Simulation summary

PBE+D3 predicts that HgTe (mercury telluride) in P3_221 has a lowest optical-branch frequency at the BZ center (negative for an imaginary mode) of 22.49 1/cm.

DFT (LDA) gives SiTa in P6_3/mmc a lowest optical-branch frequency at the BZ center (negative for an imaginary mode) of 64.35 1/cm.

SevenNet-l3i5 (machine-learned potential) predicts that As4GaIn4N in I4mm has a lowest optical-branch frequency at the BZ center (negative for an imaginary mode) of -212.5 1/cm.

DFT-PBE gives HfO4Sn in Cmmm (-0.5% [010] uniaxial strain) a lowest optical-branch frequency at the BZ center (negative for an imaginary mode) of 116.1 1/cm.

MACE-MPA-0 (machine-learned potential) predicts that ordered Cd0.25Zn0.75Se0.5Te0.5 in Pm has a lowest optical-branch frequency at the BZ center (negative for an imaginary mode) of 38.88 1/cm.

DFT (LDA) predicts that BSb (boron antimonide) in P3m1 has a lowest optical-branch frequency at the BZ center (negative for an imaginary mode) of 16.87 1/cm.

DFT (LDA) gives ordered In0.5Ga0.5N in P-4m2 a lowest optical-branch frequency at the BZ center (negative for an imaginary mode) of 149.6 1/cm.

DFT-PBEsol predicts that C3PbSi2 in P3m1 has a lowest optical-branch frequency at the BZ center (negative for an imaginary mode) of 102.8 1/cm.

AM05 predicts that a free-standing 2D crystal of C (carbon) has a lowest optical-branch frequency at the BZ center (negative for an imaginary mode) of 815.3 1/cm.

DFT-PBEsol gives a sheet of NbSe2 (+0.5% biaxial strain in its plane) a lowest optical-branch frequency at the BZ center (negative for an imaginary mode) of 128.8 1/cm.

PET-MAD-S 1.6 (machine-learned potential) predicts that AlGaSb3Tl in P3m1 has a lowest optical-branch frequency at the BZ center (negative for an imaginary mode) of 26.83 1/cm.

DFT-PBEsol predicts that ordered AlAs0.25Sb0.75 in R3m has a lowest optical-branch frequency at the BZ center (negative for an imaginary mode) of 41.81 1/cm.